First-principles data

* Zr3Se4Te2 (P-3m1): rev-vdW-DF2 energy of formation -1.3 eV per atom
* TiTe3 (P21/m): r²SCAN+D3(BJ) energy of formation -0.6 eV per atom
* NaSr2NSe (P4/mmm): DFT (LDA) energy of formation -1.3 eV per atom
* PbAg2Se2 (P-3m1): DFT-PBEsol energy of formation -0.2 eV per atom